DFT results

HSE06 on r2SCAN geometries gives an O atom (bonded to 2 In, 1 Ga and 1 Zn; 2.90 Å from the defect) at an O vacancy (charge 0; the missing O was bonded to 3 In and 1 Ga; nearest metals In at 1.5 Å, In at 2.1 Å, Ga at 2.5 Å, In at 2.8 Å and Ga at 3.5 Å) in amorphous InGaZnO4 (remark: such values missed their lab check; a learned potential made the glass) a ¹⁷O quadrupole coupling C_Q (eQV_zz/h) of -3.93 MHz.